DFT results

| Crystal | System | Functional | Remark | Absolute vacuum-level difference between the two surfaces [eV] |
|---|---|---|---|---|
| unsupported (110) nanosheet comprising 6 cationic layers of t-HfO2 (P42/nmc) | indexed on a 3.6 × 3.6 × 5.2 Å cell, with 1 × (O replaced by NH) on each face per 26 Å² cell | r²SCAN+rVV10 | not checked against measurements; the film left that phase as it relaxed, and what it became depends on the search; sensitive to the arrangement of H | 0.00 |